First-principles data

clean Al(111) surface, surface Al atom (bonded to 6 Al, and to Cl of the adsorbate; 0.4 Å above the adsorbate-free surface's top heavy atom) beside reacted Si2Cl6 (split into Cl5Si2 (on Al) and Cl (on Al)), θ = 0.91 nm⁻²; PBEsol ΔSCF on r2SCAN+rVV10 geometries (remark: its lab check passed, but had no case like this; other products may be lower); binding energy of the Al 2p3/2 photoemission line (zero at the Fermi level, calibrated using one measured line): 73.04 eV; Al 2p3/2 binding energy shift relative to the substrate peak: 0.40 eV
AlN(0001), with three F for every four top Al atoms, surface Al atom (bonded to 3 N, and to Br of the adsorbate; 1.7 Å below the adsorbate-free surface's top heavy atom) beside reacted HBr (split into Br (on Al) and H (on F)), coverage 1.00 per nm²; r2SCAN ΔSCF on r2SCAN+rVV10 geometries (remark: its lab check passed, but had no case like this; the slab has an unscreened polarization field; the slab's own field lowers the top's lines by roughly 0.55 eV against the substrate's; its calibration, in a metal, may not carry over; other products may be lower); Al 2p3/2 core-level binding energy (CLBE, from the surface's pre-adsorption vacuum level, aligned to one measured peak): 80.31 eV
hydroxylated α-Al2O3(0001), with 15.3 bridging OH per nm², Al atom (in C4H10AlO4; bonded to 2 O, and to 3 O of the surface) of the adsorbed product of the step O-AlMe(OiPr)* + O3 → O-Al(OiPr)(OOOMe)* (earlier: AlMe2(OiPr) monomer binds at O-H and loses Me as CH4), coverage 0.73 per nm²; HSE06 ΔSCF on r2SCAN+rVV10 geometries (remark: its lab check passed, but had no case like this; its calibration, in a metal, may not carry over; the product may have lower forms); Al 2p3/2 core-level binding energy (CLBE, from the surface's pre-adsorption vacuum level, aligned to one measured peak): 77.80 eV